Computed values

Si(100)-(2×1) passivated with one H per dimer atom (two per dimer), etch step H2O2(g) → H2O (near the surface, with no covalent bond to it) + O (on the site's own Si and its neighbour Si), with the surface's Si-Si (the named bond) parted (the first reaction of H2O2 near the Si-Si dimer bond of (*O)(*Si)(*SiH)SiH; O inserted in one of its back bonds), simulation cell with a 1.18 nm² cross-section parallel to the surface by transition-state theory on r2SCAN+rVV10 (remark: this method missed its lab check on barriers; another bond may react more easily) → log10 of the rate of crossing the barrier in s⁻¹ (from the gas at 1 Torr, per free site, 25 °C) -0.8, log10 of the rate of crossing the barrier in s⁻¹ (from the gas at 1 Torr, per free site, 250 °C) 0.5, log10 of the rate of crossing the barrier in s⁻¹ (from the gas at 1 Torr, per free site, 600 °C) 1.4, log10 of the rate constant of crossing the barrier in s⁻¹ (from the adsorbed state, 25 °C) 4.2, log10 of the rate constant of crossing the barrier in s⁻¹ (from the adsorbed state, 250 °C) 7.6, log10 of the rate constant of crossing the barrier in s⁻¹ (from the adsorbed state, 600 °C) 9.5
baddeleyite-type HfO₂, Fe dopant on a Hf site (Fe_Hf), charge state -1, 5 unpaired electrons, free-carrier scattering neglected, defect concentration 1 × 10²⁰ cm⁻³, directionally averaged by PBEsol (partly with r2SCAN force constants) + T-matrix and Boltzmann transport (remark: the same calculation in r2SCAN missed its lab check on dopants that give free carriers; the defect's scattering is probably a little low; leaves out scattering by the defect's spin or reorientation; the host's anharmonic force constants fit less well than usual) → lattice thermal conductivity at 300 K (with only the defect's force-constant change) 10.6 W/(m K)